Calculations on HfRb$_2$TaTe$_6$ in Fm-3m with r2SCAN+rVV10 yield a K$_0$ of 51 GPa.
With r2SCAN, we obtain for AlCs$_4$CuTe$_4$ in I222 a K$_0$ of 15 GPa.
Calculations on ZnMn3O4 in I-42m with r2SCAN+U yield a K$_0$ of 126 GPa.
Calculations on Fe3Co4Ga in Im-3m with r2SCAN yield a K$_0$ of 204 GPa.
Calculations on Zr3Fe3BeSi2 in P-62m with r2SCAN yield a K$_0$ of 138 GPa.
With r2SCAN, we obtain for Mg$_5$N$_8$Ta$_3$ in R-3m a K$_0$ of 212 GPa.
With r2SCAN, we obtain for Ga$_2$S$_4$Zn in P-42m a K$_0$ of 58 GPa.
Calculations on β-AsLi$_3$O$_4$ with r2SCAN yield a K$_0$ of 71 GPa.
Calculations on Pb2Fe2O5 in Pbcn with r2SCAN yield a K$_0$ of 12 GPa.
Calculations on HSTi in P-6m2 with r2SCAN yield a K$_0$ of 141 GPa.
With r2SCAN+U, we obtain for FeO$_3$Sb in Cmc2$_1$ a K$_0$ of 72 GPa.
With r2SCAN, we obtain for C$_3$Ca$_2$Mn$_2$ in C2/m a K$_0$ of 101 GPa.
With r2SCAN, we obtain for Mn$_3$Pd in Pmmn a K$_0$ of 105 GPa.
Calculations on GaIr$_4$Mn in P-6m2 with r2SCAN yield a K$_0$ of 269 GPa.
With r2SCAN, we obtain for Ac$_3$Fe$_2$Ge$_6$ in P-4m2 a K$_0$ of 71 GPa.
Calculations on BeMn$_3$O$_4$ in P-43m with r2SCAN+U yield a K$_0$ of 138 GPa.
Calculations on CrFe$_2$P$_3$ in P2$_1$/c with r2SCAN yield a K$_0$ of 154 GPa.
With r2SCAN, we obtain for Ca2CuSn2As in R3m a K$_0$ of 53 GPa.
Calculations on BNiO$_4$Zn in Pnma with r2SCAN+U yield a K$_0$ of 183 GPa.
Calculations on BaCaPb$_2$Sn$_2$ in P-3m1 with r2SCAN yield a K$_0$ of 36 GPa.
Calculations on BaMnO$_2$ in C2/c with r2SCAN yield a K$_0$ of 86 GPa.
With r2SCAN+rVV10, we obtain for B$_7$Cl$_6$CoMnMo$_4$N$_7$NiS$_7$Se in P-3 a K$_0$ of 62 GPa.
Calculations on KCuFeO2F2 in P4/nmm with r2SCAN+U yield a K$_0$ of 73 GPa.
With r2SCAN, we obtain for B$_2$Co$_2$La in I4/mmm a K$_0$ of 144 GPa.